Calculated properties

## Lu3Pd2In3 [P-62m]
r2SCAN+rVV10 results
work of adhesion to Mg(0001) (r2SCAN+rVV10): 1.87 J m⁻²
Wad/W_coh with Mg(0001) (r²SCAN+rVV10): 1.321

## HfS2(0001)/HfSe3(001) stack
r2SCAN+rVV10 with HSE06 band edges results
hole barrier from HfS2 into HfSe3: -1.20 eV
electron barrier from HfSe3 into HfS2: -0.178 eV

## GaAs(110)/CuGaO2(01-12) interface
r2SCAN+rVV10 results
work of separation: 0.553 J m⁻²
shortest nearest-neighbor distance across the interface: 2.05 Å
dipole potential step across the interface: 0.172 eV

## C2/c BiVO4(010) on Cmce Bi2TeO6(010)
r2SCAN+rVV10 with HSE06 band edges results
hole barrier from BiVO4 into Bi2TeO6: 0.526 eV
electron barrier from Bi2TeO6 into BiVO4: 0.699 eV

## LaS(100)/Cu2WS4(001) interface
r2SCAN+rVV10 results
shortest nearest-neighbor distance across the interface: 2.85 Å
dipole potential step across the interface: -2.39 eV

## SrZrO3/Sr0.5Pb0.5ZrO3, pseudomorphic on NdScO3(001)
a dielectric-dependent hybrid + SOC results
remark: this method failed a lab check: barrier for electrons
electron barrier from SrZrO3 into Sr0.5Pb0.5ZrO3: -0.378 eV

## Ir(110)/TaIr3(110) interface, coincidence cell 2
r2SCAN+rVV10 results
work of separation: 7.56 J m⁻²
shortest nearest-neighbor distance across the interface: 2.74 Å
Φ(Ir) − Φ(TaIr3): 0.944 eV

## monolayer GeS on Ta2Se
r2SCAN+rVV10 with HSE06 band edges results
remark: this method failed a lab check: a barrier's change between two contacts, against spectra
Schottky barrier to the conduction band: 0.804 eV
Schottky barrier to the valence band: 1.60 eV

## hexagonal C(0001)/InSb(110) interface
r2SCAN+rVV10 results
shortest nearest-neighbor distance across the interface: 3.61 Å
dipole potential step across the interface: -0.250 eV

## bilayer with SnS2 on top of WSeS
r2SCAN+rVV10 with HSE06 band edges results
remark: this method failed a lab check: barrier for holes
hole barrier from WSeS into SnS2: 1.46 eV

## Rb2HgO2(001)/tetragonal BaTiO3(100) interface, coincidence cell 2
r2SCAN+rVV10 results
work of separation: 0.341 J m⁻²
shortest nearest-neighbor distance across the interface: 2.99 Å
dipole potential step across the interface: -1.47 eV

## Co2MnGe(100)/CaS(100)
r2SCAN+rVV10 with HSE06 band edges results
remark: this method failed a lab check: a barrier's change between two metals on one substrate
Schottky barrier to the conduction band: 0.710 eV
Schottky barrier to the valence band: 2.69 eV

## P-3m1 Sc2C(10-10) on P63/mmc SrCuAs(11-20), fit 3
r2SCAN+rVV10 results
shortest nearest-neighbor distance across the interface: 1.96 Å
dipole potential step across the interface: -0.203 eV

## SrMg(100)/LaCuO2(01-12)
r2SCAN+rVV10 with HSE06 band edges results
remark: this method failed a lab check: a barrier's change between two metals on one substrate
Schottky barrier to the conduction band: 0.597 eV
Schottky barrier to the valence band: 3.22 eV

## La2Si2O7(011)/LiBr(110) stack, coincidence cell 2
r2SCAN+rVV10 with HSE06 band edges results
hole barrier from La2Si2O7 into LiBr: -1.50 eV
electron barrier from LiBr into La2Si2O7: -0.688 eV

## Ru(0001) on top of Li2CO3(001)
r2SCAN+rVV10 results
separation between the metal and substrate slabs: 2.55 Å

## NaAlF4(010)/Cu2ZnSnS4(100) interface
r2SCAN+rVV10 results
dipole potential step across the interface: -0.115 eV

## In0.8125Al0.1875As0.5P0.5/Hg0.4375Zn0.5625Se on MgSe(110)
HSE06 + SOC results
remark: this method failed a lab check: barrier for electrons
electron barrier from In0.8125Al0.1875As0.5P0.5 into Hg0.4375Zn0.5625Se: -0.513 eV

## Fm-3m Ag(111) on Pn-3m Cu2O(111)
r2SCAN+rVV10 with HSE06 band edges results
remark: this method failed a lab check: a barrier's change between two metals on one substrate
Schottky barrier to the conduction band: 0.896 eV
Schottky barrier to the valence band: 1.06 eV

## Ag3AsSe3(11-20)/BaMg2P2(10-11) stack
r2SCAN+rVV10 with HSE06 band edges results
hole barrier from Ag3AsSe3 into BaMg2P2: 0.357 eV
electron barrier from BaMg2P2 into Ag3AsSe3: -0.0529 eV

## Al4CO4(010)/Cu2CdGeSe4(001) stack
r2SCAN+rVV10 with HSE06 band edges results
hole barrier from Al4CO4 into Cu2CdGeSe4: -3.43 eV
electron barrier from Cu2CdGeSe4 into Al4CO4: 0.951 eV

## Pm-3m RuAl(110) on F-43m VFeSb(110)
r2SCAN+rVV10 results
shortest nearest-neighbor distance across the interface: 2.47 Å
dipole potential step across the interface: 0.582 eV

## ZnO/Mg0.25Zn0.75O on GaN(10−10)
HSE06 + SOC results
electron barrier from ZnO into Mg0.25Zn0.75O: 0.321 eV
computed Eg(ZnO): 2.47 eV
computed Eg(Mg0.25Zn0.75O): 3.03 eV

## NiAl(110) on MgO(001) (rock salt structure)
r2SCAN+rVV10 results
remark: this method failed a lab check: a work of adhesion's change between two substrates
work of separation: 0.680 J m⁻²
work of adhesion (capped at twice the metal surface energy): 0.675 J m⁻²
contact angle: 131 degrees

## HfRu(110)/Ta2O5(110) interface
r2SCAN+rVV10 results
remark: this method failed a lab check: work of separation
work of separation: 2.05 J m⁻²

## CoPt(100)/SbI3(01-12) interface
r2SCAN+rVV10 results
remark: this method failed a lab check: work of separation
work of separation: 1.62 J m⁻²

## Cu(001) on top of Sr-terminated SrSnO3(010)
r2SCAN+rVV10 results
remark: this method failed a lab check: a work of adhesion's change between two substrates
work of separation: 0.880 J m⁻²
work of adhesion (capped at twice the metal surface energy): 0.877 J m⁻²
contact angle: 124 degrees

## tetragonal MoO2(101)/TeO2(100) interface
r2SCAN+rVV10 results
shortest nearest-neighbor distance across the interface: 1.70 Å
dipole potential step across the interface: -0.287 eV

## In0.25Al0.6875Ga0.0625As/ZnSe0.75Te0.25, pseudomorphic on ZnSe0.75Te0.25(110)
HSE06 + SOC results
remark: this method failed a lab check: barrier for electrons
electron barrier from In0.25Al0.6875Ga0.0625As into ZnSe0.75Te0.25: -0.260 eV

## Sn(100)/RuO2(100) interface
r2SCAN+rVV10 results
work of separation: 1.29 J m⁻²
shortest nearest-neighbor distance across the interface: 2.09 Å
Φ(Sn) − Φ(RuO2): -1.68 eV

## TiAl(101)/Bi2MgO6(101)
r2SCAN+rVV10 with HSE06 band edges results
remark: this method failed a lab check: a barrier's change between two metals on one substrate
Schottky barrier to the conduction band: -1.11 eV
Schottky barrier to the valence band: 2.18 eV

## cubic OSc6Sn2 [Fm-3m, #225]
DFT (r2SCAN) results
first-stage gravimetric Mg uptake capacity: 4.0 %